Simulation summary

[harmonic transition-state theory on r2SCAN+rVV10//rev-vdW-DF2] CH₃CNH* → CH₂CNH* + H* on Pt(111) (remark: the same calculation in rev-vdW-DF2 missed its lab check on barriers): log10 k_fwd (s⁻¹) at 200 °C = -0.2, log10 k_fwd (s⁻¹) at 300 °C = 2.0, log10 k_fwd (s⁻¹) at 400 °C = 3.5, log10 of the reverse rate constant in s⁻¹ at 300 °C, per site at unit coverages = 4.6
[harmonic transition-state theory on optB88-vdW//rev-vdW-DF2] N₂H₄* → NH₂NH* + H* on Ru(0001) precovered with 9.8 CO/nm², 1.02 nm² surface supercell (remark: the same calculation in rev-vdW-DF2 missed its lab check on clean surfaces' barriers): log10 k_fwd (s⁻¹) at 200 °C = 1.8, log10 k_fwd (s⁻¹) at 300 °C = 3.8, log10 k_fwd (s⁻¹) at 400 °C = 5.2, log10 of the reverse rate constant in s⁻¹ at 300 °C, per site at unit coverages = -1.2